r²SCAN predicts that Li7 N2 Ni1 [R-3m] has a formation energy of -0.3 eV/atom. r²SCAN gives Ba1 N4 P2 [Ima2] a formation energy of -1.0 eV/atom. GGA-PBE predicts that TiW4 [R-3m] has a formation energy of -0.1 eV/atom. r²SCAN predicts that ErBrF2 [P42/mnm] has a formation energy of -3.7 eV/atom. r²SCAN predicts that TbS2 [P21/c] has a formation energy of -2.0 eV/atom. r²SCAN gives Cl6 Cr1 Tl2 V1 [C2/m] a formation energy of -1.4 eV/atom. r²SCAN predicts that Hf1 Ir1 [I-43m] has a formation energy of -0.9 eV/atom. In the lab, Hf1 Ir1 (phase not stated) shows a formation enthalpy of -1.016 eV/atom (crystal structure not reported). HSE06+D3 predicts that Hg2 Li2 S3 [I213] has a formation energy of -0.7 eV/atom. HSE predicts that Cd1 Ga1 In1 Te4 [I-4] has a formation energy of -0.5 eV/atom. GGA-PBEsol predicts that Al2 Ni1 Th1 [Pmma] has a formation energy of -0.5 eV/atom. r2SCAN+U predicts that Fe1 Ga1 O5 Sr2 [Ima2] has a formation energy of -2.6 eV/atom. r²SCAN gives Ni1 Sc3 Si6 [Immm] (non-spin-polarized) a formation energy of -0.6 eV/atom. r²SCAN predicts that Ge2 Na1 O6 V1 [C2/c] has a formation energy of -2.1 eV/atom. r2SCAN+rVV10 gives LiSbF4 [I41/a] a formation energy of -2.7 eV/atom. HSEsol gives Cs1 La1 S2 [R-3m] a formation energy of -2.1 eV/atom. r2SCAN+rVV10 gives CsH [Pm-3m] a formation energy of -0.3 eV/atom. As measured, CsH (Fm-3m) has a formation enthalpy of -54.18 kJ/mol, or -0.2808 eV/atom (298 K).